DFT results

crystal & symmetry & theory & volume-normalized absorption cross section of a small nanosphere in water (400–700 nm) [μm²/μm³] & volume-normalized absorption cross section of a small nanosphere in water (700–1350 nm) [μm²/μm³] \\
\hline
Sc2MgPd9 & P4/mmm & DFT (r2SCAN) & 11 & 7.4 \\
ZnZr8N4 & I4/m & DFT (r2SCAN) & 18 & 5.3 \\
PdPtCuSn & I-4m2 & DFT (r2SCAN) & 20 & 6.4 \\
ScZrNiCu & Amm2 & DFT (r2SCAN) & 18 & 5.3 \\
Lu2AlSi2 & Immm & DFT (r2SCAN) & 12 & 5.0 \\
BaAu2In & R-3m & DFT (r2SCAN) & 30 & 4.9 \\
Hf3V8W & P3m1 & DFT (r2SCAN) & 9.9 & 3.6 \\
Pd5PtAg6 & Immm & DFT (r2SCAN) & 22 & 5.5 \\
Mg8Zn2Ga3 & Cmmm & DFT (r2SCAN) & 11 & 3.4 \\
Mg2Zn2In & P4/mbm & DFT (r2SCAN) & 10 & 1.1 \\
WRu2Ir & Cmcm & DFT (r2SCAN) & 5.9 & 3.3 \\
Mn2CoRu & P4/mmm & DFT (r2SCAN) & 11 & 4.2 \\
tin ditelluride (SnTe2) & P21/m & r2SCAN+rVV10 & 13 & 3.0 \\
PrPt4In & F-43m & DFT (r2SCAN) & 13 & 4.5 \\
Sc9Ni5Ge8 & Immm & DFT (r2SCAN) & 16 & 5.6 \\
NaPd3O4 & Pm-3n & DFT (r2SCAN) & 18 & 9.6 \\